Simulation summary

compound  system  functional  remark  harmonic wavenumber [cm⁻¹]  harmonic band position after H → D exchange [cm⁻¹]
hydroxylated (101) face of α-cristobalite SiO₂ with 4.9 OH nm⁻² present as single silanols  band of the O-H stretch of weakly hydrogen-bonded OH bonded to In and Si (one mode per cell) at the reacting site before the step In-O-H* + HfCl4 → In-O-HfCl3* + HCl (earlier: InMe3 binds at O-H and loses Me as CH4, then H2O replaces the grafted group's Me with OH, releasing CH4 (twice)), cell area 1.6 nm²  r2SCAN+rVV10  such values missed their lab check in r2SCAN+rVV10  3589  2613